Calculations on K2PtSn2 (Cmmm) with r²SCAN+rVV10 yield a ρ_calc of 5.64 g/cm³, an energy above the convex hull of competing phases of 76 meV/atom, a crystal binding energy relative to isolated atoms of 3.34 eV atom⁻¹ and a total DOS at the Fermi energy of 0.33 per eV per atom.
With r2SCAN, we obtain for rosiaite-type SrSb2O6 a conduction-band density of states effective mass of 0.43 m_0, an electron effective mass in the lightest direction of 0.38 m_0, a maximum directional electron effective mass of 0.57 m_0, a CB to CB+1 separation ΔE at the CBM k-point of 3.00 eV, a hole density-of-states effective mass of 8.47 m_0 and a mh* along the lightest direction of 3.08 m_0.
With PBEsol, we obtain for a (20-21) slab of ScCuCd (P-62m) a surface energy per unit area of 1.36 J/m^2.
With r2SCAN, we obtain for AgTaS2 (R3m) a total magnetic moment per atom of 0.00 μB per atom.